elemental silicon, defect pair of Sb at a substitutional site and a Si vacancy, charge 0, spin 1/2, about Cs symmetry, nucleus: Si with 3 Si at 2.34 to 2.35 Å and 1 Sb at 2.59 Å, 6.02 Å from the atom with the most spin by HSE06 hybrid DFT (remark: the ground state is unsure) -> net spin within the atom's Voronoi cell 0.038 electrons, PAW-sphere s spin population of the atom 0.002 electrons, local p-channel spin population (PAW-sphere projection) 0.015 electrons
4H-carborundum (space group P6_3mc, #186), Fe at an interstitial site, 4H polytype, charge +1, spin 3/2, about C3v symmetry, nucleus: Si with 4 C at 1.86 to 1.88 Å, 3.93 Å from the atom with the most spin, mean of 3 alike by HSE06 hybrid DFT -> net spin within the atom's Voronoi cell 0.014 electrons, PAW-sphere s spin population of the atom 0.004 electrons, local p-channel spin population (PAW-sphere projection) 0.008 electrons, atomic d spin population ρd (PAW sphere) 0.001 electrons